First-principles data

formula  system  functional  remark  weakest principal phosphorus-31 hyperfine coupling [MHz]  ³¹P hyperfine parameter A_yy (principal value of intermediate magnitude) [MHz]  largest-magnitude principal value of the ³¹P hyperfine tensor [MHz]
GaP  defect pair of a vacant P site and a vacant Ga site, charge +1, spin 1/2, about Cs symmetry, nucleus: P with 3 Ga at 2.35 Å, with the most spin  HSE06 hybrid DFT  the isotropic part lacks core polarization  259  262  866